Calculations on the (11-20) ordered In$_{0.5}$Ga$_{0.5}$Bi surface (space group P3m1) (slab thickness = 6.9 Å) with PBEsol yield an electron affinity of 4.2 eV.
Calculations on ordered In$_{0.75}$Ga$_{0.25}$Sb (space group Amm2) with MACE-MPA-0 (machine-learned potential) yield a shear modulus (Hill average) of 18.94 GPa, a Young's modulus (Hill average) of 49.52 GPa, a Poisson's ratio (Hill average) of 0.307, a Vickers hardness (empirical estimate) of 2.860 GPa, a longitudinal speed of sound in a polycrystal of 3.542 km/s and a transverse speed of sound in a polycrystal of 1.869 km/s.